Task: estimate the r²SCAN+rVV10 result for a C atom (bonded to 3 H and N; one of 3 alike) of gaseous (tert-butylimido)tris(ethylmethylamido)tantalum (Ta(NtBu)(NEtMe)3) (isolated molecule).
Answer: shortest bond length C-H 1.09 Å, longest bond length C-H 1.10 Å and bond length C-N 1.45 Å

Task: estimate the r²SCAN+rVV10 result for a C atom (in a molecule with no bond to the surface; bonded to 2 H, N and C; one of 2 alike) of intact adsorbed trimethyl(pyrrolidino)silane on α-cristobalite SiO2(101) surface with 4.9 single silanol groups per nm² (coverage 0.61 per nm²).
Answer: shortest bond length C-H 1.09 Å, longest bond length C-H 1.10 Å, bond length C-N 1.49 Å, bond length C-C 1.53 Å and height above the adsorbate-free surface's top heavy atom 2.1 Å

Task: estimate the r²SCAN+rVV10 result for a C atom (bonded to 2 H, C and Ru, and to 3 Mo of the surface) of intact adsorbed (2,4-dimethylpentadienyl)(ethylcyclopentadienyl)ruthenium on bare Mo(110) slab (coverage 0.89 per nm²) (remark: partly dissociated, with a bond stretched by over 18%).
Answer: shortest bond length C-H 1.16 Å, longest bond length C-H 1.20 Å, bond length C-C 1.48 Å, bond length C-Ru 2.50 Å, shortest bond length C-Mo (to the surface) 2.35 Å and longest bond length C-Mo (to the surface) 2.57 Å

Task: estimate the r²SCAN+rVV10 result for a C atom (bonded to 3 H and C; one of 3 alike) of gaseous (tert-butyl)arsine (AsH2(tBu)) (isolated molecule).
Answer: shortest bond length C-H 1.09 Å, longest bond length C-H 1.10 Å and bond length C-C 1.53 Å